Calculated properties

With DFT (r2SCAN), we obtain for Ir3 Mg2 Ti2 in R-3m a titanium 3d occupation number per atom of 2.9, a titanium 3d band centre (filled states only, Fermi level at zero) of -2.58 eV, an iridium 5d occupation number per atom of 8.2 and an iridium 5d band centre (filled states only, Fermi level at zero) of -2.92 eV.
With DFT (r2SCAN), we obtain for Ga3 Pt4 Sn1 Y2 in P-4m2 an yttrium 4d occupation number per atom of 1.9, an yttrium 4d band centre (filled states only, Fermi level at zero) of -2.76 eV, a platinum 5d occupation number per atom of 9.0, a platinum 5d band centre (filled states only, Fermi level at zero) of -3.81 eV, a gallium 4s occupation number per atom of 1.2 and a gallium 4s band centre (filled states only, Fermi level at zero) of -7.17 eV.
Calculations on B4 Fe1 Lu1 in Pbam with DFT (r2SCAN) yield a boron 2p occupation number per atom of 2.5 and a boron 2p band centre (filled states only, Fermi level at zero) of -4.92 eV.
Calculations on Ca5 Zn3 in P4/mmm with DFT (r2SCAN) yield a zinc 3d occupation number per atom of 10 and a zinc 3d band centre (filled states only, Fermi level at zero) of -7.15 eV.
With r²SCAN+rVV10, we obtain for C7H9ClN4O4S in P-1 a nitrogen 2p occupation number per atom of 3.5, a nitrogen 2p band centre (filled states only, valence band top at zero) of -6.11 eV, a sulfur 3p occupation number per atom of 4.4, a sulfur 3p band centre (filled states only, valence band top at zero) of -1.03 eV, a chlorine 3p occupation number per atom of 1.4 and a chlorine 3p band centre (filled states only, valence band top at zero) of -8.21 eV.
Calculations on Pu1 Sn2 in I4_1/amd with DFT (r2SCAN) yield a plutonium 6d occupation number per atom of 2.6, a plutonium 6d band centre (filled states only, Fermi level at zero) of -3.06 eV, a plutonium 5f occupation number per atom of 5.5, a plutonium 5f band centre (filled states only, Fermi level at zero) of -0.89 eV, a tin 5s occupation number per atom of 1.3 and a tin 5s band centre (filled states only, Fermi level at zero) of -7.09 eV.
With r²SCAN+rVV10, we obtain for Ca1 Cs6 S4 in P6_3mc a cesium 5p occupation number per atom of 6.0, a cesium 5p band centre (filled states only, valence band top at zero) of -8.33 eV, a sulfur 3p occupation number per atom of 5.4 and a sulfur 3p band centre (filled states only, valence band top at zero) of -0.60 eV.
Calculations on Bi1 Ta1 Te2 in P1 with r²SCAN+rVV10 yield a tellurium 5s occupation number per atom of 1.8, a tellurium 5s band centre (filled states only, Fermi level at zero) of -11.86 eV, a tellurium 5p occupation number per atom of 4.2 and a tellurium 5p band centre (filled states only, Fermi level at zero) of -3.52 eV.
With DFT (r2SCAN), we obtain for Ga3 Sc2 Zr1 in Cmmm a gallium 4p occupation number per atom of 2.3 and a gallium 4p band centre (filled states only, Fermi level at zero) of -2.95 eV.
With r²SCAN+U, we obtain for B2 O6 Pu1 Rb2 in R-3m a rubidium 4p occupation number per atom of 5.9, a rubidium 4p band centre (filled states only, valence band top at zero) of -9.86 eV, a plutonium 6d occupation number per atom of 1.5, a plutonium 6d band centre (filled states only, valence band top at zero) of -4.09 eV, a plutonium 5f occupation number per atom of 4.7 and a plutonium 5f band centre (filled states only, valence band top at zero) of -1.54 eV.
Calculations on TiNbP2 in P-3m1 with DFT (r2SCAN) yield a titanium 3d occupation number per atom of 2.9, a titanium 3d band centre (filled states only, Fermi level at zero) of -2.38 eV, a niobium 4d occupation number per atom of 4.3, a niobium 4d band centre (filled states only, Fermi level at zero) of -3.05 eV, a phosphorus 3p occupation number per atom of 3.7 and a phosphorus 3p band centre (filled states only, Fermi level at zero) of -3.88 eV.
With DFT (r2SCAN), we obtain for SrLa2O4 in Pnma a lanthanum 5d occupation number per atom of 1.2, a lanthanum 5d band centre (filled states only, valence band top at zero) of -1.76 eV, a lanthanum 4f occupation number per atom of 0.2, a lanthanum 4f band centre (filled states only, valence band top at zero) of -0.90 eV, an oxygen 2p occupation number per atom of 4.9 and an oxygen 2p band centre (filled states only, valence band top at zero) of -1.21 eV.